Computed values

amorphous In-Ga-Zn oxide (In:Ga:Zn = 1:2:1), O atom (bonded to 1 In and 2 Ga; 3.45 Å from the defect) at interstitial H (charge +1; as a hydroxyl; nearest metals Zn at 2.5 Å, Zn at 2.5 Å, Zn at 2.5 Å, Ga at 3.2 Å and Ga at 3.2 Å) by DFT (r2SCAN) (remark: not checked against measurements; a learned potential made the glass; without the cell's charged background, about 0.2 eV higher per unit of positive charge; with the core hole its sign may differ) => initial-state O 1s binding-energy shift (relative to its element's mean in the defect-free film) 0.14 eV, initial-state O 1s binding-energy shift (relative to the same atom without the defect) 0.03 eV
O-vacancy defect near the interface of an amorphous HfO<sub>2</sub> film on amorphous InGaZnO<sub>4</sub>, 2.0 Å into the amorphous InGaZnO4 from interface 2, total charge +1, reaction: H in the O vacancy → the vacancy + H on a nearby anion by hybrid DFT (HSE06) (remark: one path at one site in one model; the reactants have a lower arrangement; not checked against measurements) => forward barrier 1.17 eV, reaction energy (final less initial state) -0.46 eV
adsorbate-free Ir(111), Cl atom (bonded to 3 Ir of the surface) of reacted SiCl4 (split into Cl3Si (on Ir) and Cl (on Ir)), coverage 0.98 per nm² by r2SCAN ΔSCF on r2SCAN+rVV10 geometries (remark: its lab check passed, but had no case like this; other products may be lower) => core-level Cl 2p3/2 binding energy (from the Fermi level, calibrated to one measured line) 198.75 eV
cubic boron monoarsenide, Co on the B site, net spin 2 μB at charge 0 and 3 μB at charge -1 by hybrid DFT (HSE06) => mass-weighted displacement ΔQ between the charge states (0/-1) 1.16 amu^½ Å, largest displacement of an atom between the charge states (0/-1) 0.05 Å
bixbyite diindium trioxide, interstitial Fe atom, charge +3, 5 unpaired electrons, no free-carrier scattering by PBEsol (partly with r2SCAN force constants) + T-matrix and Boltzmann transport (remark: the same calculation in r2SCAN missed its lab check on dopants that give free carriers; the defect's scattering is probably a little low; leaves out scattering by the defect's spin or reorientation; rough, as it's largely extrapolated to long waves; rough, as an atom is too loosely held to be harmonic) => lattice thermal conductivity at 300 K (1e21 defects/cm³) 2.19 W/(m K)
rock-salt magnesium monoxide, Hg on the Mg site, in its lowest form at each charge by DD-r2SCAN (remark: the supercell may bias an open shell's anisotropy; not checked against measurements) => isotropic principal value of the elastic dipole (positive if it expands the crystal) (charge +2, Fermi level at the valence band top) 12.0 eV
diamond cubic Si [Fd-3m], Cr on Si's site, charge -1, spin 3/2, about C3v symmetry, nucleus: Si with 4 Si at 2.36 Å, 3.84 Å from the atom with the most spin, mean of 6 alike by DD-PBE0 on HSE06 geometries (remark: the isotropic part lacks core polarization) => isotropic ²⁹Si hyperfine coupling a -6.03 MHz, axial ²⁹Si hyperfine coupling b (A∥ = a + 2b) -0.10 MHz
a free-standing (110) film of 6 cation layers cut from tetragonal (P42/nmc) Hf0.5Zr0.5O2, indexed on a 3.6 × 3.6 × 5.2 Å cell, Hf and Zr in alternate planes, with 2 HF taken up on each face per 26 Å² cell by LDA on r2SCAN+rVV10 geometries (remark: not checked against measurements; it may have no barrier to the lower form; only metastable) => surface energy (mean of both faces, relative to the crystal and free HF at 0 K) -1.2 J/m2, energy relative to the bulk monoclinic (P21/c) phase and free HF at 0 K -252.4 meV per cation, energy change from the bare film (per HF taken up, negative if favorable) -2.802 eV
polar orthorhombic (Pca21) ZrO2 with Si on 6.25% of the cation sites, (111) film at 0% biaxial strain, one quasi-random Zr30Si2O64 cell, single domain, axis 1 the long one and 3 along the polarization as counted from fluorite by r2SCAN+rVV10 (remark: not checked against measurements) => piezoelectric constant d33,f of a clamped film (along its normal) -3.13 pm/V
the reaction AlH3(N(CH3)3)* → AlH2(N(CH3)3)* + H* on Al-terminated θ-CuAl2(001) precovered with 8.2 Cl per nm², 1.46 nm² cell by optB88-vdW//rev-vdW-DF2 (remark: the same calculation in rev-vdW-DF2 missed its lab check on clean surfaces' barriers; the surface itself rearranges; the saddle has no imaginary mode on a rigid slab; the layer rearranges into a higher form than its reference, and a lower one may exist) => activation barrier from the adsorbed reactant 0.56 eV
4H-carborundum [P6<sub>3</sub>mc], interstitial Mo atom, net spin 3 μB at charge +3 and 2 μB at charge +2 by DD-r2SCAN (remark: the spin is unsure) => transition level above valence band (+3/+2) 0.51 eV, transition level below conduction band (+3/+2) 2.99 eV
reaction Ni(iPr-amd)2* → Ni(iPr-amd)* + iPr-amd* on Si-terminated NiSi2(111), iPr-amd: N,N'-diisopropylacetamidinate by harmonic transition-state theory on rev-vdW-DF2 (remark: this method missed its lab check on barriers; the path may rise further; only an estimate, as no saddle converged) => log10 of the forward rate constant in s⁻¹ (200 °C) -5.6, log10 of the forward rate constant in s⁻¹ (300 °C) -2.3, log10 of the forward rate constant in s⁻¹ (400 °C) 0.0, log10 of the backward rate constant in s⁻¹ (300 °C, per site at unit coverages) -19.1, log10 of the reaction probability per collision from the gas (300 °C) 0.0
CH<sub>3</sub>CH<sub>2</sub>CH<sub>2</sub>CH<sub>2</sub> adsorbate on Ru/Si-terminated RuSi(110) in the CsCl structure by rev-vdW-DF2 => net Bader charge on the adsorbate -0.18 e, work function change on adsorption (one adsorbate per 0.97 nm²) -0.50 eV, highest harmonic wavenumber of the adsorbate 3007 cm-1
La–Si co-doped polar o-phase HfO<sub>2</sub> (Pca2_1) with La on 6.25% and Si on 3.12% of cation sites, compensated by vacancies on 1.56% of O sites, stress-free, one quasi-random Hf29La2SiO63 cell, single domain, axis 1 the long one and 3 along the polarization as counted from fluorite by DFT (r2SCAN) (remark: not checked against measurements; a more distorted form of the stress-free polar phase is lower) => piezoelectric constant e33 -1.15 C/m², piezoelectric constant e31 -1.65 C/m², piezoelectric constant e32 -1.24 C/m², piezoelectric constant e15 -0.20 C/m², piezoelectric constant e24 0.65 C/m²
P-doped Si<sub>3</sub>Ge (P-4m2) with 4.17% of the Si sites substituted (1.5×10²¹ cm⁻³), ordered alloy, periodic array of neutral dopants, site beside 4 Si, at the undoped r2SCAN lattice, site symmetry -42m, no spin-orbit coupling by DFT (r2SCAN) (remark: not checked against measurements; another form is close in energy, and other methods may prefer it) => band velocity relative to the undoped band's (corrected for the array's band folding, at the Fermi surface) 0.97, spectral weight kept by the unfolded band (at the Fermi surface) 96 %, share of the band on P (at the Fermi surface) 5.1 %, share of the band on the replaced atom before doping (at the Fermi surface) 2.1 %
amorphous InGaZnO<sub>4</sub> cooled from the melt at 3 K/ps, Ga atom (with a share of the trapped electrons; neighbours O at 1.86, 1.92 and 1.99 Å; nearest metal In at 2.73 Å; 1.74 Å from the defect) at an O vacancy holding one H (charge -1; as H on metal; the missing O was bonded to 2 In and 1 Ga; nearest metals Ga at 1.7 Å, In at 1.8 Å, In at 2.2 Å, Ga at 3.3 Å and Zn at 3.5 Å) by DFT (r2SCAN) (remark: such values missed their lab check; a learned potential made the glass; it may ionize in a larger cell; metals trap two of the electrons, and in HSE06 such forms are almost never as stable as charge +1; the sign means little, as η is near 1) => quadrupole coupling C_Q of ⁷¹Ga 21.6 MHz, field-gradient asymmetry η 0.93